Computed values

[DFT-r2SCAN] Ni3La4Sb8 [#115], neutral Sb vacancy (V_Sb) (site 3 of 4), 30-atom cell: D(E) averaged from about 0.4 eV below to about 0.4 eV above EF = 0.637 states/eV per atom
[DFT-PBEsol] Zn4Zr5Mg [#123], (101) face, 9.7 Å film: surface energy σ = 1.81 J m-2
[DFT-HSE06] Ga4Eu [#139], (100) face, 4.3 Å film: computed E_gap = 0.00 eV
[DFT-PBEsol] MoW7N8 [#3], neutral W vacancy (V_W) (site 4 of 4), 32-atom cell: D(E) averaged from about 0.4 eV below to about 0.4 eV above EF = 0.441 states/eV per atom